DFT results

Crystal  System  Method  Remark  Result
H_i near a-Al2O3 on β-Ga2O3(-201)  0.2 Å into the β-Ga2O3 from interface 1, bonded to 1 O at charge +1, bonded to 3 Al at charge -1  HISS  one site in one model; a metastable level in HSE06; the same calculation in HSE06 missed its lab check  Fermi-level position of the 0/-1 charge-state crossover above the β-Ga2O3 VBM 3.38 eV
H_i near a-SiO2 on β-Ga2O3(-201)  1.5 Å from interface 2 in a-SiO2, bonded to 1 O for q = +1 and to 1 Ga for q = -1  DFT-HSE06  one site in one model; this method missed its lab check  Fermi-level position of the +1/-1 charge-state crossover above the β-Ga2O3 VBM 3.73 eV; transition level below conduction band of β-Ga2O3 (+1/-1) 0.46 eV; +1/-1 trap level above the valence band edge of amorphous SiO2 4.14 eV; (+1/-1) charge transition level below the CBM of amorphous SiO2 3.33 eV